Computed values

monoclinic AuPd₄Ba₇ (space group No. 8) by r2SCAN => compression modulus 24 GPa
Ta4Pt5Zn (space group P4/mmm) by r2SCAN => compression modulus 247 GPa
GaS (space group P-6m2) by r²SCAN+rVV10 => compression modulus 36 GPa; vs measured: GaS (P63/mmc): bulk modulus = 37 GPa
hexagonal Al₃Pt₂NiHf₃ (space group No. 189) by r2SCAN => compression modulus 170 GPa
Cu2Mn(AsO4)2 (space group P-1) by r²SCAN+U => compression modulus 100 GPa
tetragonal Zn₂Ni₅Nb (space group No. 139) by r2SCAN => compression modulus 195 GPa
hexagonal Co₆CrV (space group No. 187) by r2SCAN => compression modulus 181 GPa
MgGaAlTe3Se (space group P1) by r²SCAN+rVV10 => compression modulus 34 GPa